{"formula": "Sr3BiO6", "sg": "R-3, #148", "xc": "LDA", "electronic DOS in a window of about ±0.4 eV centered on the Fermi energy [states/eV per atom]": 1.043}